Calculated properties

Within harmonic transition-state theory on RPBE//rev-vdW-DF2, CF dissociation (CF* → C* + F*) on Ru(0001) with atomic carbon preadsorbed at 3.9 nm⁻² (in-plane cell area 1.02 nm²) (remark: the layer rearranges into a higher form than its reference, and a lower one may exist; the search may have missed a lower arrangement of the layer) is found to have a 200 °C forward rate constant, log10(k/s⁻¹) of -2.6, a 300 °C forward rate constant, log10(k/s⁻¹) of 0.1, a 400 °C forward rate constant, log10(k/s⁻¹) of 2.0 and a log10 of the backward rate constant in site⁻¹ s⁻¹ at 300 °C and unit coverages of 4.3.

Within harmonic transition-state theory on rev-vdW-DF2, the reaction Rh(acac)(cod)* → Rh(CH3C(O)CHC(CH2)O)(cod)* + H* on Rh(211) precovered with 1.1 acac per nm² (1.78 nm² cell, acac: acetylacetonate, cod: 1,5-cyclooctadiene) (remark: this method missed its lab check on clean surfaces' barriers; may be too fast, as any rise to the separated fragments isn't counted) is found to have a 200 °C forward rate constant, log10(k/s⁻¹) of 10.0, a 300 °C forward rate constant, log10(k/s⁻¹) of 10.4, a 400 °C forward rate constant, log10(k/s⁻¹) of 10.8 and a log10 of the reactive sticking probability at 300 °C, assuming no blocking by the layer of 0.0.

Within harmonic transition-state theory on r2SCAN+rVV10//rev-vdW-DF2, the reaction SiH2I2* → SiH2I* + I* on Si-terminated Mo3Si(110) precovered with 3.7 N(CH3)2 per nm² (1.35 nm² cell) (remark: the same calculation in rev-vdW-DF2 missed its lab check on clean surfaces' barriers; the layer rearranges into a higher form than its reference, and a lower one may exist; the search may have missed a lower arrangement of the layer) is found to have a 200 °C forward rate constant, log10(k/s⁻¹) of 11.4, a 300 °C forward rate constant, log10(k/s⁻¹) of 11.6, a 400 °C forward rate constant, log10(k/s⁻¹) of 11.7 and a log10 of the backward rate constant in site⁻¹ s⁻¹ at 300 °C and unit coverages of 7.9.

Within harmonic transition-state theory on r2SCAN+rVV10//rev-vdW-DF2, the reaction SiI3N(CH3)2* → SiI2N(CH3)2* + I* on Si/Ti-terminated Ti5Si3(0001) (remark: the same calculation in rev-vdW-DF2 missed its lab check on barriers; run without spin, with rev-vdW-DF2's change with spin added; the program warned about an electronic state; it probably has a faster way to split; the saddle is mainly another motion than the bond's breaking) is found to have a 200 °C forward rate constant, log10(k/s⁻¹) of 12.3, a 300 °C forward rate constant, log10(k/s⁻¹) of 12.3, a 400 °C forward rate constant, log10(k/s⁻¹) of 12.3, a log10 of the backward rate constant in site⁻¹ s⁻¹ at 300 °C and unit coverages of -23.2 and a log10 of the reaction probability per incident gas molecule at 300 °C of 0.0.

Within harmonic transition-state theory on RPBE//rev-vdW-DF2, the reaction SiH4* → SiH3* + H* on Ir(111) precovered with 1.9 acac per nm² (1.61 nm² cell, acac: acetylacetonate) (remark: an adsorbed state may be short-lived; it may split as it lands; the path may rise further; only an estimate, as no saddle converged; the reactant is unbound in this method, so this means little) is found to have a 200 °C forward rate constant, log10(k/s⁻¹) of 8.7, a 300 °C forward rate constant, log10(k/s⁻¹) of 9.2 and a 400 °C forward rate constant, log10(k/s⁻¹) of 9.5.

the bond-breaking step that turns adsorbed C2H5 into adsorbed C2H4 plus hydrogen adatom on Al/Ru-terminated RuAl(110) was studied in harmonic transition-state theory on r2SCAN+rVV10//rev-vdW-DF2 (remark: the same calculation in rev-vdW-DF2 missed its lab check on barriers; the slab's lower magnetic state isn't used), where its 200 °C forward rate constant, log10(k/s⁻¹) equals 12.7, its 300 °C forward rate constant, log10(k/s⁻¹) equals 12.8, its 400 °C forward rate constant, log10(k/s⁻¹) equals 12.9 and its log10 of the backward rate constant in site⁻¹ s⁻¹ at 300 °C and unit coverages equals 7.6.

Within harmonic transition-state theory on r2SCAN+rVV10//rev-vdW-DF2, the Al(CH3)2Br* → Al(CH3)2* + Br* step on Al-terminated D0₂₃-ZrAl3(110) (remark: the same calculation in rev-vdW-DF2 missed its lab check on barriers) is found to have a 200 °C forward rate constant, log10(k/s⁻¹) of 11.8, a 300 °C forward rate constant, log10(k/s⁻¹) of 11.9, a 400 °C forward rate constant, log10(k/s⁻¹) of 11.9, a log10 of the backward rate constant in site⁻¹ s⁻¹ at 300 °C and unit coverages of 11.3 and a log10 of the reaction probability per incident gas molecule at 300 °C of 0.0.

the loss of one O atom from adsorbed MoO2I2 to the Mo(321) surface, leaving MoOI2* and O*, at a boron precoverage of 16.2 atoms per nm² (in-plane cell area 1.11 nm²) was studied in harmonic transition-state theory on r2SCAN+rVV10//rev-vdW-DF2 (remark: the same calculation in rev-vdW-DF2 missed its lab check on clean surfaces' barriers; it may split as it lands; the saddle has no imaginary mode on a rigid slab; the surface itself rearranges; the search may have missed a lower arrangement of the layer; may be too fast, as any rise to the separated fragments isn't counted), where its 200 °C forward rate constant, log10(k/s⁻¹) equals 1.2, its 300 °C forward rate constant, log10(k/s⁻¹) equals 3.2 and its 400 °C forward rate constant, log10(k/s⁻¹) equals 4.6.

AlHCl2* dissociation to AlCl2* + H* at the (0001) surface of cobalt was studied in harmonic transition-state theory on RPBE//rev-vdW-DF2 (remark: a bond is so stretched that an adsorbate may be little more than its pieces; no saddle, as the path falls straight to the products), where its 200 °C forward rate constant, log10(k/s⁻¹) equals 13.0, its 300 °C forward rate constant, log10(k/s⁻¹) equals 12.9 and its 400 °C forward rate constant, log10(k/s⁻¹) equals 12.7.

Within harmonic transition-state theory on r2SCAN+rVV10//rev-vdW-DF2, the reaction Cu(P(CH3)3)(Cp)* → Cu(P(CH3)3)* + (Cp)* on Al-terminated θ-CuAl2(001) precovered with 6.6 CH3 per nm² (in-plane cell area 1.83 nm²) (remark: the same calculation in rev-vdW-DF2 missed its lab check on clean surfaces' barriers; the surface itself rearranges; the saddle has no imaginary mode on a rigid slab; the layer rearranges into a higher form than its reference, and a lower one may exist; may be too fast, as any rise to the separated fragments isn't counted) is found to have a 200 °C forward rate constant, log10(k/s⁻¹) of 9.4, a 300 °C forward rate constant, log10(k/s⁻¹) of 9.6 and a 400 °C forward rate constant, log10(k/s⁻¹) of 9.7.

the reaction HCHO* → HCO* + H* on Si-terminated ZrSi2(021) (axes c < a < b) was studied in harmonic transition-state theory on r2SCAN+rVV10//rev-vdW-DF2 (remark: the same calculation in rev-vdW-DF2 missed its lab check on barriers), where its 200 °C forward rate constant, log10(k/s⁻¹) equals 0.9, its 300 °C forward rate constant, log10(k/s⁻¹) equals 3.0, its 400 °C forward rate constant, log10(k/s⁻¹) equals 4.5, its log10 of the backward rate constant in site⁻¹ s⁻¹ at 300 °C and unit coverages equals 3.0 and its log10 of the reaction probability per incident gas molecule at 300 °C equals 0.0.

Within harmonic transition-state theory on RPBE//rev-vdW-DF2, hydrogen transfer from adsorbed SiH2Br to the Si-terminated HfSi(210) surface (b < c < a setting) to form adsorbed SiHBr is found to have a 200 °C forward rate constant, log10(k/s⁻¹) of 9.6, a 300 °C forward rate constant, log10(k/s⁻¹) of 10.2, a 400 °C forward rate constant, log10(k/s⁻¹) of 10.6 and a log10 of the backward rate constant in site⁻¹ s⁻¹ at 300 °C and unit coverages of 11.7.